First-principles data

Al2Au2Th [I4/mmm]
functional: r²SCAN
ρ_calc: 11.10 g cm⁻³
ΔE vs. competing phases: 27 meV/atom
cohesive energy per atom: 4.72 eV/atom
total DOS at the Fermi energy: 0.39 per eV per atom

TaHg2AgF6 [P-31m]
functional: r2SCAN+rVV10
ρ_calc: 8.49 g cm⁻³
ΔE vs. competing phases: 17 meV/atom
cohesive energy per atom: 4.20 eV/atom
total DOS at the Fermi energy: 0.08 per eV per atom